Simulation summary

Experiment gives unstrained MnGeO3 (orthopyroxene (enstatite type), Pbca) an ordered moment of 4.37 μB (for Mn, 1.1 K, first Mn sublattice, neutron diffraction).
Task: estimate the LDA result for MnGeO₃ in R3c (-3.6% (0001) biaxial strain, out-of-plane dimension fixed).
Answer: largest spin moment on one atom 4.677 μB

Q: What does r2SCAN give for KMnZn₃F₉ in P6̄c2?
A: The largest spin moment on one atom is 4.630 μB.